compound  symmetry  functional  bulk modulus [GPa]
orthorhombic C2HfNb  Imma  MACE-MPA-0 (machine-learned potential)  303
tetragonal F2NbSe  P4/mmm  PBEsol  102
orthorhombic AsGa6P5  C222  GFN1-xTB (tight binding)  67
Al5PAs4  R3m  PET-OMat-S (machine-learned potential)  70
In4BP5  Cm  PET-OMAD-S (machine-learned potential)  74
tetragonal NbO6ScSr2  P4/mmm  PBEsol  162
CuAl5  Pmmn  EAM (force field)  120
monoclinic GaLuO3  Cm  SevenNet-0 (machine-learned potential)  48